DFT results

Formula, Symmetry, System, Functional, Remark, "Nearest-neighbor distance of H at the dislocation core, charge state -1 [Å]", "Loewdin partial charge of the hydrogen atom at the dislocation core, for overall defect charge -1 [e]", "Distance from the dislocation core center to the most stable site, q = -1 [Å]", "Excess Voronoi volume of its most stable site in the clean dislocation core, for charge state -1 [%]"
gallium monophosphide, F-43m, "H interstitial at the P-core Lomer dislocation, Burgers vector 1/2⟨110⟩, line along ⟨110⟩, glide plane (001), core structure: 5/7 ring, one defect per 15.4 Å of line", r2SCAN, the crystal between the cell's cores is strongly sheared, 1.60, -0.14, 1.8, 12.4